Simulation summary

[MACE-MPA-0 (machine-learned potential)] rhombohedral PbGe3 (R-3m): polycrystalline shear modulus in the Voigt-Reuss-Hill approximation = 17.07 GPa, Young's modulus (Voigt–Reuss–Hill average) = 45.71 GPa, elastic constant C11 = 79.69 GPa, elastic constant C12 = 36.06 GPa, elastic constant C13 = 29.52 GPa, elastic constant C33 = 77.03 GPa
[PET-OMat-S (machine-learned potential)] rhombohedral KRhSe2 (R-3m): polycrystalline shear modulus in the Voigt-Reuss-Hill approximation = 28.19 GPa, Young's modulus (Voigt–Reuss–Hill average) = 71.27 GPa, elastic constant C11 = 113.0 GPa, elastic constant C12 = 30.84 GPa, elastic constant C13 = 30.25 GPa, elastic constant C33 = 62.39 GPa
[PET-OMat-S+D3(BJ) (machine-learned potential)] monoclinic Ag2ZnSiSe2S2 (Pc): polycrystalline shear modulus in the Voigt-Reuss-Hill approximation = 17.63 GPa, Young's modulus (Voigt–Reuss–Hill average) = 48.33 GPa, maximum phonon frequency at Γ (simulation cell) = 496.5 cm^-1, mixing energy relative to Ag2ZnSiS4 and Ag2ZnSiSe4 in the Pmn21 structure = 1.781 meV per atom, Poisson's ratio (Hill) = 0.371, polycrystalline longitudinal elastic wave velocity v_l = 4.138 km s⁻¹
[PBEsol] triclinic CsVOBrCl3 (P1): polycrystalline shear modulus in the Voigt-Reuss-Hill approximation = 3.88 GPa, Young's modulus (Voigt–Reuss–Hill average) = 10.06 GPa, maximum phonon frequency at Γ (simulation cell) = 1043 cm^-1, mixing energy relative to CsVOCl4 and CsVOBr4 in the C2 structure = 1.579 meV per atom, Poisson's ratio (Hill) = 0.295, polycrystalline longitudinal elastic wave velocity v_l = 2.025 km s⁻¹
[PET-OMAD-S (machine-learned potential)] tetragonal MgTiGa2 (P4/mmm): polycrystalline shear modulus in the Voigt-Reuss-Hill approximation = 53.85 GPa, Young's modulus (Voigt–Reuss–Hill average) = 132.8 GPa, elastic constant C11 = 131.7 GPa, elastic constant C12 = 42.49 GPa, elastic constant C13 = 62.26 GPa, elastic constant C33 = 158.7 GPa
[BEEF-vdW] orthorhombic Ba2SrO3 (Immm): polycrystalline shear modulus in the Voigt-Reuss-Hill approximation = 39.85 GPa, Young's modulus (Voigt–Reuss–Hill average) = 100.4 GPa, Poisson's ratio (Hill) = 0.260, polycrystalline longitudinal elastic wave velocity v_l = 4.720 km s⁻¹, transverse elastic wave velocity in the polycrystal = 2.688 km s⁻¹
[PET-MAD-S 1.6+D3(BJ) (machine-learned potential)] rhombohedral Ga5N2P3 (R3m): polycrystalline shear modulus in the Voigt-Reuss-Hill approximation = 64.16 GPa, Young's modulus (Voigt–Reuss–Hill average) = 161.8 GPa, elastic constant C11 = 199.8 GPa, elastic constant C12 = 67.03 GPa, elastic constant C13 = 58.87 GPa, elastic constant C33 = 248.3 GPa
[PET-MAD-S 1.6 (machine-learned potential)] Ta3RuN4 (P-3m1): polycrystalline shear modulus in the Voigt-Reuss-Hill approximation = 179.1 GPa, Young's modulus (Voigt–Reuss–Hill average) = 447.7 GPa, elastic constant C11 = 469.5 GPa, elastic constant C12 = 193.6 GPa, elastic constant C13 = 185.1 GPa, elastic constant C33 = 645.9 GPa